Computed values

| crystal | space group | system | functional | remark | result |
|---|---|---|---|---|---|
| Y3Pt2AuZn3 | P-62m | (10-10) surface, 18.9 Å film | PBEsol | - | N(E) within ~0.2 eV of E_F 0.685 states/eV per atom |
| HfPtNiIn intermetallic | No. 216 | - | HISS+SOC | - | N(E) within ~0.2 eV of E_F 0.417 states/eV per atom; mean carrier speed at the Fermi energy 5.748 10⁵ m/s |
| Ag2Cu3 intermetallic | - | (101) slab, ~8 Å thick, outermost Ag replaced by Ir | rVV10 | - | N(E) within ~0.2 eV of E_F 0.579 states/eV per atom |
| Sr2Cu intermetallic | No. 139 | - | LDA | - | N(E) within ~0.2 eV of E_F 1.046 states/eV per atom; mean carrier speed at the Fermi energy 3.769 10⁵ m/s |
| YMoO3 (yttrium molybdenum oxide) | No. 62 | (001) surface plane, 10.4 Å thick film | PBEsol | not the ground state; doubtful: two programs disagree under PBEsol | N(E) within ~0.2 eV of E_F 0.264 states/eV per atom; max. atomic spin moment m_s 0.931 μB |
| Cs2WBr6 (cesium tungsten bromide) | No. 225 | (111) surface plane, 12.2 Å thick film | rVV10 | - | N(E) within ~0.2 eV of E_F 1.407 states/eV per atom |
| CoCrP2 | P21/m | (001) surface, 11.6 Å film | PBEsol | - | N(E) within ~0.2 eV of E_F 0.807 states/eV per atom |
| TaRh8 intermetallic | No. 139 | (110) surface plane, 11.4 Å thick film | WC | - | N(E) within ~0.2 eV of E_F 1.384 states/eV per atom |
| Ti2Cu3Al intermetallic | No. 65 | (100) surface plane, 8.3 Å thick film | PBEsol | - | N(E) within ~0.2 eV of E_F 0.857 states/eV per atom; spin polarization around the Fermi energy 9.15 %; max. atomic spin moment m_s 0.722 μB |
| FeRhPd | P4/nmm | - | TM | - | N(E) within ~0.2 eV of E_F 0.989 states/eV per atom; spin polarization around the Fermi energy -3.74 %; max. atomic spin moment m_s 2.903 μB |
| ZrAg4 intermetallic | - | (110) slab, t_film ≈ 14 Å, surface ∥ parent {210}_cubic | HSE06 | - | N(E) within ~0.2 eV of E_F 0.287 states/eV per atom |
| MgHfZrAg intermetallic | - | (110) slab, ~9 Å thick, outermost Ag replaced by Li | LDA | - | N(E) within ~0.2 eV of E_F 1.069 states/eV per atom |
| Co4Pt3Ni intermetallic | No. 71 | (010) surface plane, 3.7 Å thick film | HSE06 | - | N(E) within ~0.2 eV of E_F 0.292 states/eV per atom; spin polarization around the Fermi energy -35.13 %; max. atomic spin moment m_s 2.406 μB |
| AgCu3 intermetallic | No. 123 | (110) surface plane, 7.6 Å thick film | HSE06 | doubtful | N(E) within ~0.2 eV of E_F 0.270 states/eV per atom |
| Mn2VS4 (manganese vanadium sulfide) | No. 12 | (110) surface plane, 9.2 Å thick film | r2SCAN | - | N(E) within ~0.2 eV of E_F 0.443 states/eV per atom; spin polarization around the Fermi energy 100 %; max. atomic spin moment m_s 4.242 μB |
| SrAuP (strontium gold phosphide) | No. 71 | - | SOGGA | - | N(E) within ~0.2 eV of E_F 0.106 states/eV per atom |
| (110)-oriented L21 GaCo2Fe surface | - | 6.0 Å thick film | HSE06 | - | N(E) within ~0.2 eV of E_F 0.245 states/eV per atom; spin polarization around the Fermi energy -1.72 %; max. atomic spin moment m_s 3.301 μB |
| Ru2Al3 intermetallic | No. 139 | - | optB88-vdW | - | N(E) within ~0.2 eV of E_F 0.259 states/eV per atom |
| Sc2Au2Zn3 intermetallic | No. 12 | (100) surface plane, 13.2 Å thick film | mBEEF | - | N(E) within ~0.2 eV of E_F 0.580 states/eV per atom |
| BaMg2Au intermetallic | No. 63 | (001) surface plane, 16.8 Å thick film | BEEF-vdW | - | N(E) within ~0.2 eV of E_F 0.587 states/eV per atom |
| Zr2TiZn3 intermetallic | No. 123 | - | vdW-DF3-opt1 | - | N(E) within ~0.2 eV of E_F 0.359 states/eV per atom |
| W4Mo3 intermetallic | No. 12 | (110) surface plane, 4.3 Å thick film | r2SCAN | - | N(E) within ~0.2 eV of E_F 1.008 states/eV per atom |
| ZrSnSe4 (zirconium tin selenide) | No. 12 | - | r²SCAN+D3(BJ) | - | N(E) within ~0.2 eV of E_F 0.170 states/eV per atom |
| LuAuIn intermetallic | No. 189 | (10-10) surface plane, 6.7 Å thick film | HSE06 | doubtful | N(E) within ~0.2 eV of E_F 0.504 states/eV per atom |
| Pt2PdIn4 intermetallic | No. 166 | (10-11) surface plane, 3.6 Å thick film | r2SCAN | doubtful: the k-mesh, or the interpolation on it, may be too coarse | N(E) within ~0.2 eV of E_F 0.440 states/eV per atom |
| VMo intermetallic | - | (001) slab, t_film ≈ 12 Å, surface ∥ parent {100}_cubic | HSE06 | - | N(E) within ~0.2 eV of E_F 0.996 states/eV per atom |
| Sc3Ir2Ni intermetallic | No. 123 | (101) surface plane, 9.0 Å thick film | PBEsol | - | N(E) within ~0.2 eV of E_F 0.457 states/eV per atom |
| SrPdZnGa2 intermetallic | No. 119 | - | r²SCAN+D3(BJ) | - | N(E) within ~0.2 eV of E_F 0.499 states/eV per atom |
| L12 Pt3In | Pm-3m | - | PBEsol | - | N(E) within ~0.2 eV of E_F 0.755 states/eV per atom; mean carrier speed at the Fermi energy 3.940 10⁵ m/s |
| PtNi2Cu3 intermetallic | No. 8 | - | vdW-DF-C09 | - | N(E) within ~0.2 eV of E_F 1.019 states/eV per atom |
| ScRhCuAl intermetallic | No. 216 | (110) surface plane, 6.5 Å thick film | PBEsol | - | N(E) within ~0.2 eV of E_F 0.624 states/eV per atom |
| Co2PtNi2Al5 intermetallic | No. 123 | (101) surface plane, 8.3 Å thick film | r2SCAN | - | N(E) within ~0.2 eV of E_F 0.398 states/eV per atom; spin polarization around the Fermi energy 15.31 %; max. atomic spin moment m_s 1.784 μB |